DFT results

amorphous InGaZnO4 of low density (5.24 g/cm³), Zn atom (bonded to 4 O; 3.61 Å from the defect) at an O vacancy holding two H (charge +2; as one H on metal and a hydroxyl; the missing O was bonded to 2 Ga and 1 Zn; nearest metals Ga at 1.8 Å, Zn at 2.0 Å, Ga at 2.7 Å, Zn at 3.1 Å and Zn at 3.6 Å) by LAK on r2SCAN geometries (remark: such values missed their lab check; a learned potential made the glass) => quadrupole coupling C_Q of ⁶⁷Zn 16.4 MHz